First-principles data

[r2SCAN ΔSCF on r2SCAN+rVV10 geometries] bare Cu(111), surface Cu atom (bonded to 9 Cu, and to O of the adsorbate; 0.1 Å above the adsorbate-free surface's top heavy atom; one of 2 alike) beside intact adsorbed HCHO, coverage 1.14 per nm²: Cu 2p3/2 BE (vs. E_F, one-point calibration to experiment) = 932.43 eV, XPS chemical shift of Cu 2p3/2 from the substrate component = -0.38 eV, initial-state contribution to the Cu 2p3/2 core-level shift relative to the substrate peak = -0.38 eV, final-state relaxation term in BE(Cu 2p3/2) − BE(substrate Cu 2p3/2) = 0.00 eV